PBEsol predicts that Rh$_2$SnY (space group I4/mmm, No. 139) has a min. optical phonon freq. at Γ (imag. as negative) of 124.9 1/cm.
PBEsol predicts that Fe$_3$Ge$_2$ (space group R$\bar{3}$m, No. 166) has an E$_f$ of -0.20 eV per atom.
HSE06 predicts that a (100) film of Pd4Au5 (about 8 Å thick ({110} on the underlying cubic axes)) has a theoretical electronic band gap of 0.00 eV.
SevenNet-0 (machine-learned potential) gives the (100) facet of Ag$_3$Ti$_2$ (space group P4/nmm, No. 129) (5.0 Å thick film) a surface energy γ of 1.28 J/m2.
r2SCAN gives the (100) facet of ordered InP$_{0.25}$As$_{0.75}$ (space group Pmn2$_1$, No. 31) (8.5 Å thick film) an IP of 5.20 eV.
PBEsol predicts that a Se$_{\mathrm{O}}$ center (3-fold site) in Ba$_3$O$_6$W (space group C2/m, No. 12) (1 out of 24) has a substitutional energy of 2.66 eV.
optB86b-vdW predicts that a neutral v$_{\mathrm{Pt}}$ center (site 2 of 3) in Ge$_2$PdPt$_5$Si (space group Cm, No. 8) (27 atoms per supercell, pure elements as reference) (remark: doubtful: it includes the strain energy of another functional's geometry) has a ΔE$_f$ of 0.76 eV.
HSE06 gives a neutral O vacancy (site 2 of 3) in AgGeAsO5 (space group C2/c) (32-atom cell) a theoretical widest DOS gap near the Fermi level E$_F$ of 2.658 eV and a theoretical electronic gap between occupied and empty levels of 2.658 eV.